Q: What does AM05 give for Pb4SnS3Se2 (I4/mmm) (at 1 GPa)?
A: The volume is 26.2 Å³/atom.

Q: What does r²SCAN+SOC give for Nb3AlN (Cmcm) (in the Nb3GaN lattice)?
A: The density of states within about 0.2 eV of the Fermi level is 0.503 states/eV per atom.